## indium gallium aluminum phosphide (In2GaAl2P5) (R3m), (11-20) face, d_slab = 6.0 Å
PBE results
average nearest-neighbor distance: 2.396 Å
geometric slab thickness excluding atomic radii: 4.688 Å
closest atom–atom distance: 2.328 Å

## lanthanum tungsten oxide (La2WO6) (R-3), (11-20) face, d_slab = 9.6 Å
PBE results
average nearest-neighbor distance: 2.020 Å
geometric slab thickness excluding atomic radii: 9.066 Å
closest atom–atom distance: 1.831 Å